r2SCAN+D3(BJ) predicts that P2 Te1 Zn1 [R3m, rhombohedral] has a formation energy per atom of 0.0 eV per atom.
DFT (PBEsol) gives Hf1 Rh2 Sc2 [P-3m1, trigonal] a formation energy per atom of -0.7 eV per atom.
DFT-LDA gives ordered InSe0.75S0.25 [Cm, monoclinic] a formation energy per atom of -0.5 eV per atom.
optB88-vdW gives Cu2 La1 Mg1 [P63/mmc, hexagonal] (remark: doubtful: it includes the strain energy of another functional's geometry) a formation energy per atom of -0.2 eV per atom.
r2SCAN meta-GGA gives Ga1 Rh4 Ti1 Zn2 [P4/mmm, tetragonal] a formation energy per atom of -0.8 eV per atom.
PET-OMat-S (machine-learned potential) gives Ru2 Y3 Zn1 [P4/mmm, tetragonal] a formation energy per atom of -0.4 eV per atom.
r2SCAN+D3(BJ)-ATM gives C2 P1 V4 Zn1 [P-6m2, hexagonal] a formation energy per atom of -0.6 eV per atom.
DFT (PBEsol) predicts that Cd2 Mg1 S1 Te2 [Cm, monoclinic] has a formation energy per atom of -0.6 eV per atom.
HSE06 hybrid DFT predicts that Br1 Cd3 Cl2 Sb1 [Pm, monoclinic] has a formation energy per atom of -0.8 eV per atom.
r2SCAN meta-GGA gives YCuW2O8 [P-1] a formation energy per atom of -2.5 eV per atom.
PET-OMat-S (machine-learned potential) predicts that Be1 Hg2 Te5 Zn2 [R3m, rhombohedral] has a formation energy per atom of -0.3 eV per atom.
PET-OMAD-S (machine-learned potential) gives Ba1 Cd1 In3 [I4mm, tetragonal] a formation energy per atom of -0.4 eV per atom.
r2SCAN meta-GGA predicts that Rh4Ni [I4/m] has a formation energy per atom of 0.0 eV per atom.
r2SCAN meta-GGA predicts that Ca4 N6 Sb1 Ta1 [C2, monoclinic] has a formation energy per atom of -1.0 eV per atom.
DFT-LDA gives Nb3IrNi2 [P4/mmm] a formation energy per atom of -0.3 eV per atom.
HSE06 hybrid DFT gives Ag2 Ga1 Ti1 [P63/mmc, hexagonal] a formation energy per atom of 0.1 eV per atom.
r2SCAN+rVV10 gives As1 Ba1 O6 Pd1 [P312, trigonal] a formation energy per atom of -1.5 eV per atom.
DFT (PBEsol) predicts that ordered Sn0.5Ge0.25Si0.25O2 [Cmm2, orthorhombic] has a formation energy per atom of -1.9 eV per atom.
HSE06 hybrid DFT predicts that Ag1 Au2 In2 Sn1 [P-4m2, tetragonal] has a formation energy per atom of -0.1 eV per atom.
SevenNet-l3i5 (machine-learned potential) gives Sr2NiSi3 [Pmm2] a formation energy per atom of -0.5 eV per atom.
r2SCAN meta-GGA gives L21 MnRh2Al a formation energy per atom of -0.8 eV per atom.
DFT-LDA predicts that HfZr2GeO8 [C2/m] (remark: doubtful: it includes the strain energy of another functional's geometry) has a formation energy per atom of -3.3 eV per atom.
DFT (PBEsol) predicts that W8Al3C [P422] has a formation energy per atom of 0.3 eV per atom.
SCAN+rVV10 gives ZrTaAlC [P63mc] a formation energy per atom of -0.7 eV per atom.
r2SCAN meta-GGA gives Cd1 Cl6 Mg3 Zn2 [C2/m, monoclinic] (remark: doubtful: it relaxed to a cell whose proportions differ from the given one's by over 8%) a formation energy per atom of -1.4 eV per atom.
DFT-LDA gives spinel Sc2CdSe4 a formation energy per atom of -1.4 eV per atom.
r2SCAN+D3(BJ) gives TiO2(H) (remark: doubtful: it includes the strain energy of another functional's geometry) a formation energy per atom of -3.3 eV per atom. When TiO2 (phase not stated) is measured, the formation enthalpy is -944.7 kJ/mol (298 K).
PET-MAD-S 1.6 (machine-learned potential) gives Ga6 Sr1 [P4/mmm, tetragonal] a formation energy per atom of -0.3 eV per atom.
r2SCAN meta-GGA gives C4 Sn2 Ta1 Ti1 [P3m1, trigonal] a formation energy per atom of 0.3 eV per atom.
r2SCAN+D3(BJ)-ATM predicts that B1 F4 Li1 [Cmcm, orthorhombic] has a formation energy per atom of -3.2 eV per atom. Experiment gives B1 F4 Li1 (P3121) a formation enthalpy of -1838.4 kJ/mol (298 K).
r2SCAN meta-GGA predicts that B1 C2 Mg2 [I4/mmm, tetragonal] has a formation energy per atom of 0.0 eV per atom.
HSE06 hybrid DFT predicts that post-perovskite CaSnO3 (remark: doubtful: it includes the strain energy of another functional's geometry) has a formation energy per atom of -2.3 eV per atom.